Simulation summary

crystal	functional	distance to the nearest P atom (at the easiest hop's saddle) [Å]	height above the clean surface's outermost atom (at the easiest hop's saddle) [Å]	Bader charge (at the easiest hop's saddle) [e]	magnitude of its Hirshfeld spin moment (at the easiest hop's saddle) [μB]
W_1 on clean InP(110)	r2SCAN+rVV10	2.40	-0.21	0.52	2.98